First-principles data

crystal, system, functional, remark, result
gas-phase IrH2F2 fragmenting into IrH2F and atomic fluorine, -, CCSD(T)//ωB97X-D3(BJ), not checked against measurements, 0 K bond dissociation energy 4.11 eV
a Si vacancy near the interface of Si4O5N2 on Si(001), "3.3 Å into the Si from interface 2, at a site bonded to 4 Si", r2SCAN, one site in one model; shallow levels aren't counted; includes a wider rearrangement of the stack; the carrier is trapped on other atoms nearby; probably a metastable form, charge state of lowest formation energy with EF at the silicon valence band edge 1 e; most stable charge state for a Fermi level at the Si conduction-band edge -2 e